DFT results

Formula & Symmetry & Case & Method & Remark & Result \\
\hline
aq. reaction yielding NH3 + Si(NHSiH3)3(OP(O)(OH)2) from Si(NH2)(NHSiH3)3 + H3PO4 & - & undissociated molecules at 1 mol/L in pure water, no explicit solvent & DLPNO-CCSD(T)/CBS//B3LYP-D4 plus ωB97M-V/SMD solvation & checked against only a few measurements & G(products) − G(reactants) at 25 °C -38.8 kJ/mol \\
VSi2 & P6222 & 0.2 at.% excess V & PBEsol + transition-state theory with r2SCAN vibrations & the same calculation in r2SCAN missed its lab check on diffusion in compounds; leaves out a mechanism that could be faster; a lower path may exist & activation energy for net-transport (non-tracer) diffusion of V in the basal plane at 300 °C 5.52 eV; log10 of the mass-transport (not tracer) diffusion coefficient of V in cm²/s at 100 °C in the basal plane -75.5; log10 of the mass-transport (not tracer) diffusion coefficient of V in cm²/s at 300 °C in the basal plane -49.5; log10 of the mass-transport (not tracer) diffusion coefficient of V in cm²/s at 400 °C in the basal plane -42.3 \\
a-TiO2 with a surface OH coverage of 4.1 per nm² & - & reaction O-[C6H11]* + HfCl4 → O-HfCl3* + [C6H11]Cl at a full inhibitor layer of 3-hexyne (bound by hexyne + H* → C6H11*; 2.7 per nm²), less one molecule per cell,, 1.46 nm² cell, gas at 10 Pa & transition-state theory on HSE06-D3(BJ)//r2SCAN+rVV10 & not checked against measurements; from a constrained structure, not a true saddle; one patch of a glass that a learned potential made; the separated products may be too high; with estimated vibrations & common logarithm of the net per-site reaction rate in s⁻¹ at 150 °C, competition from other reactions ignored -16.0; common logarithm of the net per-site reaction rate in s⁻¹ at 250 °C, competition from other reactions ignored -10.4; common logarithm of the net per-site reaction rate in s⁻¹ at 350 °C, competition from other reactions ignored -6.6 \\
N on O's site in a stack of amorphous HfO2 between TiN(001) electrodes with 5.2 more O per nm² & - & 2.1 Å from the electrode's outer plane at interface 1, at a site bonded to 1 Hf + 1 Ti, 8.6×10¹³ per cm² & LAK & one site in one model; not checked against measurements & defect formation energy at the electrode Fermi level, referenced to N2 and O2 molecules 4.33 eV \\
gas-phase reaction AlHMe2 → AlMe + CH4 & - & - & CCSD(T)//PBE0-D3(BJ) & not checked against measurements & 298 K reaction enthalpy 98.6 kJ/mol \\
amorphous oxide of Ga and Zn in the atomic ratio 1:2 & - & Zn atom (bonded to 4 O; 3.27 Å from the defect) at an O vacancy holding one H (charge +1; as H on metal; the missing O was bonded to 4 Zn; nearest metals Zn at 1.8 Å, Zn at 2.0 Å, Zn at 2.5 Å, Zn at 3.0 Å and Ga at 3.0 Å) & r²SCAN & such values missed their lab check; a learned potential made the glass & ⁶⁷Zn NQCC (C_Q) 28.0 MHz; quadrupolar asymmetry parameter ηQ 0.51 \\
cyclic surface species [C(CH(CH3)2)CH2CH2CH(CH3)CHCH] on Ru(0001) & - & - & r2SCAN+rVV10//rev-vdW-DF2 & the same calculation in rev-vdW-DF2 missed its lab check & ΔEf [CH4(g)/H2(g) reference] 6.33 eV \\
fluorinated monoclinic HfO2(-111) at a coverage of 18.3 F nm⁻² & - & one impact of a neutral 35 eV Ar atom, incident along the normal, on a line that passes 1.14 Å from F 1.0 Å above the top and 1.30 Å from Hf 0.5 Å below the top, slab at 0 K & r2SCAN molecular dynamics & one trajectory, not a mean & largest kinetic energy acquired by a recoiling F atom of the target 7.33 eV \\